Simulation summary

According to r²SCAN, hexagonal Mg₂Al₃B₁₀ (P6/mmm, hexagonal) has a C11 of 584 GPa, a C12 of 82.1 GPa, a C13 of -20.6 GPa, a C33 of 436 GPa and a C44 of 40.0 GPa.